(HF)2(OF2) (Cm, #8) was studied in r²SCAN+rVV10, where its magnetization M equals 0.00 Bohr magnetons per atom.
LiSn2 (P4/mmm) (compare: mixture) was studied in RPBE against the same mixture, where its RPBE energy relative to the mixture of competing phases equals 26 meV per atom.
O3-NaTiS2 (R-3m) was studied in r²SCAN, for the best-conducting or the mean polarisation, where its lowest plasmon energy (best-conducting or mean polarization) equals 1.38 eV.
Within DFT (r2SCAN), Sc2Mg2Cd3Zn (P-4m2, #115) is found to have a r2SCAN resistivity of a square wire of width 8 nm at 300 K of 21.6 uOhm cm.